| compound | symmetry | functional | remark | result |
|---|---|---|---|---|
| ordered LiSn0.5Ge0.5Se1.5S0.5 | Cm | HSE06 hybrid DFT | - | mean S–neighbor distance (3 nearest neighbors) 2.406 Å; mean Se–neighbor distance (3 nearest neighbors) 2.525 Å |
| HfTeSe2S2 | P-1 | r2SCAN+D3(BJ) | - | mean S–neighbor distance (3 nearest neighbors) 2.608 Å |
| MgGa2SeS2Te | P1 | r2SCAN meta-GGA | - | mean S–neighbor distance (3 nearest neighbors) 2.363 Å |
| ordered LiSn0.5Ge0.5S2 | Cm | HSE06 hybrid DFT | - | mean S–neighbor distance (3 nearest neighbors) 2.393 Å |
| Hf2TiSe4S2 | C2/m | r2SCAN+D3(BJ) | - | mean S–neighbor distance (3 nearest neighbors) 2.491 Å; mean Se–neighbor distance (3 nearest neighbors) 2.634 Å |
| ordered CrSe1.5S0.5 | Cm | rVV10 | doubtful | mean S–neighbor distance (3 nearest neighbors) 2.325 Å; mean Se–neighbor distance (3 nearest neighbors) 2.462 Å |
| ordered KCuSe0.75S0.25 | Imm2 | HSE06 hybrid DFT | - | mean S–neighbor distance (3 nearest neighbors) 2.329 Å |